First-principles data

Within r2SCAN, BiGdO4 (No. 14) (for T = 600 K) is found to have a frequency ω at which the normalized cumulative κL reaches 50% of 50 1/cm and a frequency ω at which the normalized cumulative κL reaches 90% of 211 1/cm. Within r²SCAN+U, β-MnO5Te2 (for T = 300 K) is found to have a frequency ω at which the normalized cumulative κL reaches 50% of 37 1/cm and a frequency ω at which the normalized cumulative κL reaches 90% of 159 1/cm. AlCdSbSe (No. 160) (for T = 600 K) was studied in r²SCAN+rVV10, where its frequency ω at which the normalized cumulative κL reaches 50% equals 38 1/cm and its frequency ω at which the normalized cumulative κL reaches 90% equals 83 1/cm. Within r2SCAN, EuKO3Pd (No. 12) (for T = 300 K) is found to have a frequency ω at which the normalized cumulative κL reaches 50% of 49 1/cm and a frequency ω at which the normalized cumulative κL reaches 90% of 163 1/cm.